Br₆Cu₂Sn (space group R-3, no. 148), free-standing 2D crystal, 1 monolayer | HSE06+D3 | calculated direct gap Eg,dir 1.788 eV
PtSe₄V, free-standing 2D crystal | r2SCAN (remark: doubtful) | electron affinity 4.80 eV
AgAuCuIn(11-20) surface (space group P3m1, no. 156), 7.5 Å slab | r2SCAN | calculated bandgap energy 0.00 eV
MgCd4ZnTe6 (space group P3m1) | HSE06 | calculated largest energy gap near the Fermi level 1.718 eV | calculated electronic gap between occupied and empty levels 1.718 eV
AuCMn₂(11-20) surface (space group R-3m, no. 166), 7.2 Å slab | HSE03 (remark: doubtful) | electron work function 4.08 eV
FeHfMgSc(110) surface (space group P4mm, no. 99), 10.8 Å slab | r2SCAN | γ_surf 1.43 J m-2
Pt₇Si₂Zr(100) surface (space group I4/mmm, no. 139), 6.0 Å slab | r2SCAN | average DOS within approximately ±0.2 eV of the Fermi level 0.553 states/eV per atom
F₆LiTc (space group Fm-3m, no. 225), Hᵢ×, 32-atom cell, μi = μi(pure element) | SevenNet-l3i5 (machine-learned potential) | E_form 2.14 eV